DFT results

At the r2SCAN+U level, NiMnTeO6 [P42nm] shows an average frequency weighted by the Ni partial VDOS of 248 1/cm, an average frequency weighted by the Mn partial VDOS of 333 1/cm, an average frequency weighted by the Te partial VDOS of 251 1/cm and an average frequency weighted by the O partial VDOS of 478 1/cm.
At the r2SCAN+rVV10 level, trigonal SbTe [P-3m1, No. 164] shows an average phonon frequency ⟨ω⟩ of 91 1/cm, a Debye temperature from the mean phonon frequency of 174 K, a width of the widest forbidden frequency range between phonon bands of 0 1/cm, a ZPE of 16.9 meV atom⁻¹ and a specific heat capacity at constant volume cV (T = 298 K) of 0.196 J/g·K.
According to r²SCAN, Mg2SiSe4 [Pnma] has an average frequency weighted by the Mg partial VDOS of 206 1/cm, an average frequency weighted by the Si partial VDOS of 367 1/cm and an average frequency weighted by the Se partial VDOS of 144 1/cm.
According to r2SCAN+rVV10, tetragonal BeSnSb2 [I-42d, No. 122] has an average frequency weighted by the Be partial VDOS of 442 1/cm, an average frequency weighted by the Sn partial VDOS of 131 1/cm and an average frequency weighted by the Sb partial VDOS of 122 1/cm.
According to r²SCAN, β-Y5Mg24 has an average frequency weighted by the Y partial VDOS of 108 1/cm and an average frequency weighted by the Mg partial VDOS of 181 1/cm.
At the r²SCAN level, defect chalcopyrite HgAl2Se4 shows an average frequency weighted by the Hg partial VDOS of 60 1/cm, an average frequency weighted by the Al partial VDOS of 309 1/cm and an average frequency weighted by the Se partial VDOS of 147 1/cm.
At the r2SCAN+rVV10 level, HgGa4As4Se [R3m] shows an average frequency weighted by the Hg partial VDOS of 64 1/cm, an average frequency weighted by the Ga partial VDOS of 177 1/cm, an average frequency weighted by the As partial VDOS of 185 1/cm and an average frequency weighted by the Se partial VDOS of 153 1/cm.
According to r²SCAN, orthorhombic GeRuS [Pmn2_1, No. 31] has an average frequency weighted by the Ge partial VDOS of 189 1/cm, an average frequency weighted by the Ru partial VDOS of 212 1/cm and an average frequency weighted by the S partial VDOS of 338 1/cm.
According to r2SCAN+U, orthorhombic MnVO4 [Imma, No. 74] has an average frequency weighted by the Mn partial VDOS of 270 1/cm, an average frequency weighted by the V partial VDOS of 354 1/cm and an average frequency weighted by the O partial VDOS of 457 1/cm.
At the r²SCAN level, tetragonal CuAlGeSe4 [I-4, No. 82] shows an average frequency weighted by the Cu partial VDOS of 116 1/cm, an average frequency weighted by the Al partial VDOS of 308 1/cm, an average frequency weighted by the Ge partial VDOS of 197 1/cm and an average frequency weighted by the Se partial VDOS of 151 1/cm.
According to r²SCAN, RbSmO2 [R-3m] has an average frequency weighted by the Rb partial VDOS of 93 1/cm, an average frequency weighted by the Sm partial VDOS of 138 1/cm and an average frequency weighted by the O partial VDOS of 338 1/cm.
At the r²SCAN level, tetragonal Ba2SrRuO6 [I4/m, No. 87] shows an average phonon frequency ⟨ω⟩ of 269 1/cm, a Debye temperature from the mean phonon frequency of 517 K, a width of the widest forbidden frequency range between phonon bands of 71 1/cm, a ZPE of 50.1 meV atom⁻¹ and a specific heat capacity at constant volume cV (T = 298 K) of 0.375 J/g·K.
At the r²SCAN level, orthorhombic dimagnesium silicate (Mg2SiO4) [Cmc2_1, No. 36] shows an average frequency weighted by the Mg partial VDOS of 338 1/cm, an average frequency weighted by the Si partial VDOS of 481 1/cm and an average frequency weighted by the O partial VDOS of 516 1/cm.
According to r²SCAN, Cu2CoSnSe4 [I-42m] has an average frequency weighted by the Cu partial VDOS of 123 1/cm, an average frequency weighted by the Co partial VDOS of 172 1/cm, an average frequency weighted by the Sn partial VDOS of 134 1/cm and an average frequency weighted by the Se partial VDOS of 156 1/cm.
At the r²SCAN level, MnB4 [Pnnm] shows an average frequency weighted by the Mn partial VDOS of 335 1/cm and an average frequency weighted by the B partial VDOS of 640 1/cm.
According to r2SCAN+rVV10, Sr3AlP3 [Pnma] has an average frequency weighted by the Sr partial VDOS of 117 1/cm, an average frequency weighted by the Al partial VDOS of 272 1/cm and an average frequency weighted by the P partial VDOS of 233 1/cm.
According to r2SCAN+rVV10, monoclinic Cu2HgSnTe2S2 [C2, No. 5] has an average frequency weighted by the Cu partial VDOS of 116 1/cm, an average frequency weighted by the Hg partial VDOS of 59 1/cm, an average frequency weighted by the Sn partial VDOS of 131 1/cm, an average frequency weighted by the Te partial VDOS of 115 1/cm and an average frequency weighted by the S partial VDOS of 249 1/cm.
According to r2SCAN+U, Ba2Ni7F18 [P-1] has an average frequency weighted by the Ba partial VDOS of 94 1/cm, an average frequency weighted by the Ni partial VDOS of 238 1/cm and an average frequency weighted by the F partial VDOS of 301 1/cm.
At the r²SCAN level, tetragonal aluminium tantalate (AlTaO4) [I4_1/a, No. 88] shows an average frequency weighted by the Al partial VDOS of 438 1/cm, an average frequency weighted by the Ta partial VDOS of 184 1/cm and an average frequency weighted by the O partial VDOS of 515 1/cm.
According to r²SCAN, Gd4Ru6O19 [I23] has an average phonon frequency ⟨ω⟩ of 358 1/cm, a Debye temperature from the mean phonon frequency of 686 K, a width of the widest forbidden frequency range between phonon bands of 65 1/cm, a ZPE of 66.5 meV atom⁻¹ and a specific heat capacity at constant volume cV (T = 298 K) of 0.358 J/g·K.
According to r²SCAN, tetragonal HfNbO4 [I4_1md, No. 109] has an average phonon frequency ⟨ω⟩ of 332 1/cm, a Debye temperature from the mean phonon frequency of 637 K, a width of the widest forbidden frequency range between phonon bands of 0 1/cm, a ZPE of 61.7 meV atom⁻¹ and a specific heat capacity at constant volume cV (T = 298 K) of 0.352 J/g·K.
At the r²SCAN level, orthorhombic Na4(AsO4)(OH) [Pnma, No. 62] shows an average frequency weighted by the Na partial VDOS of 192 1/cm, an average frequency weighted by the H partial VDOS of 1608 1/cm, an average frequency weighted by the As partial VDOS of 326 1/cm and an average frequency weighted by the O partial VDOS of 403 1/cm.
According to r²SCAN, orthorhombic Ba2WO5 [Pnma, No. 62] has an average frequency weighted by the Ba partial VDOS of 100 1/cm, an average frequency weighted by the W partial VDOS of 187 1/cm and an average frequency weighted by the O partial VDOS of 405 1/cm.
According to r²SCAN, SrEr2S4 [Pnma] has an average frequency weighted by the Sr partial VDOS of 109 1/cm, an average frequency weighted by the Er partial VDOS of 107 1/cm and an average frequency weighted by the S partial VDOS of 230 1/cm.
At the r²SCAN level, Zr9S2 [I41/amd] shows an average frequency weighted by the Zr partial VDOS of 147 1/cm and an average frequency weighted by the S partial VDOS of 272 1/cm.
At the r²SCAN level, tetragonal NaLiS [P4/nmm, No. 129] shows an average frequency weighted by the Na partial VDOS of 153 1/cm, an average frequency weighted by the Li partial VDOS of 369 1/cm and an average frequency weighted by the S partial VDOS of 199 1/cm.
At the r²SCAN level, TiRhAs [Pnma] shows an average frequency weighted by the Ti partial VDOS of 205 1/cm, an average frequency weighted by the Rh partial VDOS of 160 1/cm and an average frequency weighted by the As partial VDOS of 209 1/cm.
According to r2SCAN+U, orthorhombic MnTi2SbO8 [Cmmm, No. 65] has an average frequency weighted by the Mn partial VDOS of 287 1/cm, an average frequency weighted by the Ti partial VDOS of 293 1/cm, an average frequency weighted by the Sb partial VDOS of 231 1/cm and an average frequency weighted by the O partial VDOS of 454 1/cm.
According to r2SCAN+U, trigonal NiRhAsO6 [P-31c, No. 163] has an average phonon frequency ⟨ω⟩ of 405 1/cm, a Debye temperature from the mean phonon frequency of 777 K, a width of the widest forbidden frequency range between phonon bands of 46 1/cm, a ZPE of 75.3 meV atom⁻¹ and a specific heat capacity at constant volume cV (T = 298 K) of 0.486 J/g·K.
At the r2SCAN+rVV10 level, rhombohedral InSbSe2 [R-3m, No. 166] shows an average frequency weighted by the In partial VDOS of 68 1/cm, an average frequency weighted by the Sb partial VDOS of 78 1/cm and an average frequency weighted by the Se partial VDOS of 101 1/cm.
At the r²SCAN level, SrTaF7 [P21/m] shows an average frequency weighted by the Sr partial VDOS of 128 1/cm, an average frequency weighted by the Ta partial VDOS of 199 1/cm and an average frequency weighted by the F partial VDOS of 324 1/cm.
At the r²SCAN level, PdSi4P4 [P1] shows an average frequency weighted by the Pd partial VDOS of 141 1/cm, an average frequency weighted by the Si partial VDOS of 324 1/cm and an average frequency weighted by the P partial VDOS of 313 1/cm.